Computed values

HSE06 run on monoclinic NbSe8Sn2Ti [C2/m, no. 12] finished: calculated band gap = 0.00 eV
HSEsol run on trigonal BiHInRb [P3m1, no. 156], fixed RbGaBiH cell finished: calculated band gap = 0.94 eV
HLE16 run on C4HN5 [P21/c], at 2 GPa finished: calculated band gap = 4.11 eV
r²SCAN+D3(BJ)-ATM run on orthorhombic ordered TiPdGe0.5Si0.5 [Pmc21, no. 26] finished: calculated band gap = 0.00 eV